Compound  Case  Theory  Remark  Electric quadrupole interaction constant C_Q(⁶⁷Zn) [MHz]
amorphous InGaZnO4 (cooled at 3 K/ps)  Zn atom (bonded to 5 O at 1.95 to 2.31 Å), defect-free, quenched sample 5  r2SCAN with semicore states  such values missed their lab check; a learned potential made the glass  -16.3